Simulation summary

Formula, Case, Method, Remark, "Estimated residual outward kinetic energy of GeCl after escape, for a recoil energy of 5.81 eV [eV]", "Estimated residual outward kinetic energy of GeCl after escape, for a recoil energy of 6.13 eV [eV]", "Estimated residual outward kinetic energy of GeCl after escape, for a recoil energy of 6.958 eV [eV]"
Ge(111) with one chemisorbed chlorine atom on every atop site, "recoil ejection of GeCl from the surface, GeCl group with 3 Ge–Ge bonds to the solid and its Ge at 2.16 Å below the outermost atom, launched as a whole along the outward normal, 1.25 nm² surface cell, T = 0 K", r²SCAN molecular dynamics, not checked against measurements, 0.02, 0.37, 1.26